HSE06 (partly with r2SCAN force constants) + T-matrix gives a tin substitutional on carbon in 3C-silicon carbide (electrically neutral) (remark: not checked against measurements) a lowest resonant phonon-scattering frequency, sharp or broad, from the scattering phase shifts of 4.0 THz.